DFT results

| Formula | Symmetry | Case | Method | Remark | Result |
|---|---|---|---|---|---|
| gas-phase dissociation GeMe2Cl → GeMeCl + CH3 | - | - | r2SCAN-D4//ωB97X-D3(BJ) | not checked against measurements | bond dissociation energy (BDE) at 0 K 1.70 eV |
| gas-phase dissociative ionization e⁻ + BuPO3H2 → CH3CHCH2CH2P(O)(OH)2 + H⁺ + 2 e⁻ | - | parent molecule: butylphosphonic acid | ωB97M-V//ωB97X-D3(BJ) | not checked against measurements | thermodynamic threshold (T = 0 K) 17.63 eV |
| gaseous SiFI3⁺ | - | doublet, cation of: fluorotriiodosilane | ωB97X-D3(BJ) | - | energy of zero-point vibrations 0.171 eV; lowest vibrational frequency in the harmonic approximation 66 cm^-1; harmonic wavenumber of the highest-frequency mode 972 cm^-1 |
| gaseous S2Cl2⁻ | - | doublet, anion of: disulfur dichloride | ωB97X-D3(BJ) | - | minimum Hirshfeld charge on a single Cl atom -0.62 e; maximum Hirshfeld atomic charge q<sub>max</sub>(Cl) -0.23 e; minimum Hirshfeld charge on a single S atom -0.12 e; maximum Hirshfeld atomic charge q<sub>max</sub>(S) -0.03 e; minimum Hirshfeld atomic spin population ρ<sub>s</sub>(Cl) 0.01; highest Hirshfeld spin population among the chlorine atoms 0.26 |
| slab model of the monoclinic HfO<sub>2</sub> (-111) surface (P21/c, free-standing, 5 cation layers) | - | 44 Å² surface cell, 3 HCl added to each of the top and bottom faces | one-shot HSE06 on r2SCAN+rVV10 orbitals and geometries | not checked against measurements; sensitive to the arrangement of H; the k-mesh can miss a band edge | average ionization potential of the two surfaces 8.74 eV; electron affinity E<sub>vac</sub> − E<sub>C</sub> (avg. of both sides) 3.67 eV; calculated band gap E<sub>g</sub> (counting any surface states) 5.08 eV |
| SiHOC(CH<sub>3</sub>)(CHC(CH<sub>3</sub>)(O))* → acac* + SiH* on the Si-terminated PtSi(011) surface (b < a < c) | - | acac: acetylacetonate | r2SCAN+rVV10//rev-vdW-DF2 | the same calculation in rev-vdW-DF2 missed its lab check; a much lower path may exist | activation barrier relative to the adsorbed reactant 1.77 eV |
| a-InGaO (In:Ga = 1:1) | - | O atom (neighbours Ga at 1.91 Å (which has 5 O), In at 2.09 Å (4 O), In at 2.13 Å (5 O); 3.06 Å from the defect) at an O vacancy (charge 0; the missing O was bonded to 2 In and 1 Ga; nearest metals In at 1.8 Å, In at 2.3 Å, Ga at 3.0 Å, Ga at 3.1 Å and Ga at 3.3 Å) | LAK on r2SCAN geometries | such values missed their lab check; a learned potential made the glass; the sign means little, as η is near 1 | ¹⁷O quadrupolar coupling constant C_Q 3.56 MHz; electric field gradient asymmetry parameter 0.97 |
| amorphous SiOCN network in which 11% of the atoms are hydrogen (simulation cell Si<sub>40</sub>O<sub>40</sub>N<sub>18</sub>C<sub>10</sub>H<sub>14</sub>) | - | reaction Si-O + H2 → Si-H + H-O of one molecule with one Si-O bond, single typical site: bond length 1.63 Å, Si under attack with 3 O and 1 C neighbors, departing O with 2 Si neighbors and a bond angle of 160° | PBE0-D3(BJ) on r2SCAN+rVV10 geometries | not checked against measurements; the glass is a bond-switching model | initial-state energy (molecule next to the bond) referenced to the free gas and the bare glass 0.19 eV |
| β-Ga<sub>2</sub>O<sub>3</sub> | - | As<sub>O</sub>, O site surrounded by 4 Ga atoms averaging 2.01 Å away, m<sub>tot</sub>(q = +3) = 0 μB, m<sub>tot</sub>(q = +2) = 1 μB, q = +2 not in its ground-state configuration | hybrid DFT (HSE06) | it has rearranged away from the named sites; one charge is never the lowest (negative U); such values missed their lab check | reorganisation energy λ for q = +3, starting at the q = +2 equilibrium geometry 1.88 eV; Huang–Rhys factor on the q = +3 potential energy surface, starting from the q = +2 structure 53; effective mode energy in charge state +3, one-dimensional +3/+2 configuration coordinate 32 meV; effective mode energy in charge state +2, one-dimensional +3/+2 configuration coordinate 33 meV |
| *HCOOH → *HCOO + *H over Ru(10-15) | - | - | rev-vdW-DF2 | - | stretched O-H bond length in the TS geometry (bond breaking) 1.39 Å; TS imaginary mode frequency with a frozen slab (absolute value) 1088 cm^-1; Bader charge on the adsorbate in the transition state (net) -0.40 e; ZPE correction to E<sub>a</sub>,fwd -0.21 eV |
| dissociative electron attachment to gas-phase HfH<sub>2</sub>Cl yielding Cl⁻ and HfH<sub>2</sub> | - | - | PBE0-D3(BJ)//ωB97X-D3(BJ) | not checked against measurements | thermodynamic threshold (T = 0 K) 1.92 eV |
| hexagonal La<sub>2</sub>O<sub>3</sub> | P-3m1, #164 | Mn<sub>La</sub>, overall spin moment 3 μB when the defect charge is +1, 4 μB when it is 0, metastable arrangement when it is 0 | HISS | one charge is never the lowest (negative U); the host also self-traps holes; from an extrapolated curve; such barriers missed their lab check, and real ones can be far lower | classical hole capture barrier at charge 0 from the configuration coordinate diagram 0.02 eV |